DFT results

We ran hybrid DFT (HSE06) on interstitial O in amorphous InGaZnO4 (cooled at 270 K/ps) (at a site where it rests at charge 0 as a peroxide ion, with O bonded to Ga at 1.98 Å, Ga at 2.12 Å, and O bonded to In at 2.09 Å, In at 2.22 Å) (remark: a learned potential made the glass; not checked against measurements, and a related check on crystals missed; the RPA puts such levels lower in energy; one site in one model) and found that its transition level ε(0/2-) measured down from the CBM is 1.25 eV.

We ran DFT (r2SCAN) on Mg on Si's site in alpha-quartz SiO2 in P3221 (net spin 1 μB at charge +1 and 0 μB at charge 0) (remark: it has rearranged away from the named sites; the same atoms are lower as another defect; the spin is unsure; such energies were too low in their lab check) and found that its Eem for electron capture at q = +1 (vertical, if radiative) is 5.21 eV and its optical ionization energy (vertical) for hole detrapping from charge +1 is 1.40 eV.